{"compound": "tetragonal ordered Mn3Sn0.5Ge0.5", "space_group": "P4/mmm, no. 123", "system": "[100] axis strained uniaxially by +1%", "method": "SevenNet-l3i5 (machine-learned potential)", "remark": "not the ground state", "volume per atom [Å^3/atom]": 13.6}
{"compound": "tetragonal Rb2CsScF6", "space_group": "I4/m, no. 87", "method": "DFT-r2SCAN", "calculated VBM–CBM gap [eV]": 6.81}
{"compound": "orthorhombic ordered W0.75Mo0.25O3", "space_group": "Pmm2, no. 25", "system": "uniaxial [010] strain of +3%, laterally clamped", "method": "DFT-HSE06", "remark": "doubtful: it includes the strain energy of another functional's geometry", "energy relative to the unstrained structure [meV atom⁻¹]": 21.27}
{"compound": "C54 TiSi2", "system": "uniaxial [001] strain of +3%, laterally clamped", "method": "MS2", "mean density of states in a window of roughly ±0.2 eV centred on EF [states/eV per atom]": 0.378}
{"compound": "antiperovskite Sr3SnO", "space_group": "Pm-3m", "method": "DFT-PBEsol", "enthalpy of formation [eV/atom]": -1.58}
{"compound": "cubic PtCoSi", "space_group": "F-43m, no. 216", "method": "DFT-r2SCAN", "volume per atom [Å^3/atom]": 13.6}
{"compound": "zinc-blende Sn0.5Ge0.5", "method": "DFT-PBEsol", "hardness (Vickers, empirical estimate) [GPa]": 4.658, "polycrystalline longitudinal elastic wave velocity vl [km s⁻¹]": 4.103, "speed of sound (shear waves, polycrystal) [km s⁻¹]": 2.355, "ΘD (elastic) [K]": 254.8}
{"compound": "hexagonal H2CdO2", "system": "-1% (0001) biaxial strain", "method": "r²SCAN+D3(BJ)", "unit-cell edge length a [Å]": 3.477, "lattice parameter c [Å]": 4.607, "calculated density [g/cc]": 5.042, "average distance from each atom to its closest neighbor [Å]": 1.235, "shortest bond length from H to its first coordination sphere [Å]": 0.967, "distance from H to its farthest first-shell neighbor [Å]": 0.967, "lab value": "unstrained H2CdO2 (P-3m1): a = 3.475, c = 4.67 Å, density = 4.79 g/cm³ (given as specific gravity)"}